DFT results

Y4HfZrO10 (space group Amm2, orthorhombic), biaxially strained by +0.75% in the (100) plane by DFT-PBE -> d_max from Y to its first coordination shell 2.452 angstrom, ε⊥ (normal to the (100) plane) -0.506 %
MgZn2Se3 (space group Imm2), +4.5% uniaxial strain along [001], other dimensions held by RPBE -> electron effective mass m* 0.13 m_e
MgHfO3 (magnesium hafnate) (space group C2/m, monoclinic), at the lattice parameters of MgTiO3 by revPBE -> computed bandgap 4.11 eV
LiRhAl2 (space group Fm-3m) by DFT-r2SCAN -> elastic stiffness constant C44 106.8 GPa, νH 0.283, longitudinal sound speed in the polycrystalline material 6.565 km/s, speed of sound (shear waves, polycrystal) 3.610 km/s, Debye characteristic temperature from elastic data 503.7 K
PbZnSeTe (space group R3m, rhombohedral) by PET-OMAD-S (machine-learned potential) -> bulk modulus K 54 GPa
CPb3 (space group P-4m2, tetragonal), biaxially strained by +1% in the (001) plane by DFT-PBEsol -> ε⊥ (normal to the (001) plane) -0.743 %
Li2TiMoO6 (space group R3, rhombohedral) by PET-OMAD-S (machine-learned potential) -> shear modulus (VRH average) 55.22 GPa, Hill-averaged Young's modulus 141.6 GPa, elastic stiffness constant C11 198.9 GPa, elastic stiffness constant C12 52.81 GPa, elastic stiffness constant C13 64.02 GPa, elastic stiffness constant C33 215.8 GPa
Sc2GaAlO6 (space group R3), +1.5% biaxial strain in the (0001) plane by HSEsol -> computed direct gap Eg,dir 6.321 eV
In4O4SSe (space group Pmmm), -1% biaxial strain in the (001) plane by DFT-PBEsol -> E(ε) − E(0) 2.358 meV per atom, mean in-plane stress (negative in compression) -2.014 GPa
SnPt2Se6, two-dimensional structure, both in-plane lattice constants changed by +1% by DFT-PBEsol -> IP 5.50 eV
SnSi5C3Ge3 (space group P3m1, trigonal) by revTPSS -> computed bandgap 0.00 eV
B2 HfRu (space group Pm-3m), -2% biaxial strain in the (110) plane by DFT-PBEsol -> density ρ 14.37 g/cc, average nearest-neighbor distance 2.724 angstrom, minimum first-shell coordination distance d_min of Ru 2.724 angstrom, d_max from Ru to its first coordination shell 2.793 angstrom, ε⊥ (normal to the (110) plane) 1.710 %